| Formula | Case | Functional | Remark | Substrate workfunction (WF) before SAM deposition [eV] |
|---|---|---|---|---|
| bare Cu(100) surface | ordered monolayer of the thiol C8H18S (R-SH → RS* + ½ H2, R = octyl), 3.94 molecules per nm², 1 per cell | optB88-vdW on rev-vdW-DF2 geometries | not checked against measurements; noisy by about 0.05 eV | 4.82 |